Simulation summary

According to PBEsol on r²SCAN geometries, one impact of a neutral 75 eV Ar atom on fluorinated (1̄11) surface of monoclinic HfO₂ with 18.3 fluorine atoms per square nanometer (incident at 0° to the surface normal, trajectory 1.14 Å from F (height 1.0 Å above the top) and 1.30 Å from Hf (depth 0.5 Å below the top), 0 K slab, snapshot at peak projectile force) (remark: not checked against measurements; one trajectory, not a mean) has a potential energy (relative to the slab at rest and the projectile far away) of 24.07 eV. At the harmonic transition-state theory on r²SCAN+rVV10//rev-vdW-DF2 level, bond scission in SiI₃N(C(CH₃)(NCH(CH₃)₂))(CH(CH₃)₂)* giving iPr-amd* + SiI₃* on CoSi₂(110) with mixed Co/Si termination (iPr-amd: N,N'-diisopropylacetamidinate) (remark: the same calculation in rev-vdW-DF2 missed its lab check on barriers; a lower, chelated state may have been missed) shows a log10 of the forward rate constant in s⁻¹ (200 °C) of -0.5, a log10 of the forward rate constant in s⁻¹ (300 °C) of 1.8 and a log10 of the forward rate constant in s⁻¹ (400 °C) of 3.4. According to r²SCAN+rVV10, an O dangling bond (back-bonded to two Hf atoms) with added H near the amorphous HfO₂/monolayer MoS₂ interface (1.2 Å deep in a-HfO₂, measured from interface 1) (remark: one site in one model; a lower structure may be missing; not checked against measurements) has a binding energy (positive if bound) relative to interstitial H 5.4 Å into the amorphous HfO2 (Fermi level at the VBM of monolayer MoS2) of 0.48 eV, a binding energy (positive if bound) relative to interstitial H 5.4 Å into the amorphous HfO2 (Fermi level at mid-gap of monolayer MoS2) of 0.62 eV and a binding energy (positive if bound) relative to interstitial H 5.4 Å into the amorphous HfO2 (Fermi level at the CBM of monolayer MoS2) of 0.62 eV. According to r2SCAN, an O atom (bonded to 1 Ga and 3 Zn; 2.64 Å from the defect) at an O vacancy (charge +2; the missing O was bonded to 4 Zn; nearest metals Zn at 2.1 Å, Zn at 2.4 Å, Zn at 2.5 Å, Zn at 2.5 Å and Zn at 3.0 Å) in amorphous gallium zinc oxide with an atomic Ga:Zn ratio of 1:5 (remark: such values missed their lab check; a learned potential made the glass) has a quadrupole coupling C_Q of ¹⁷O of -0.66 MHz and a field-gradient asymmetry η of 0.75.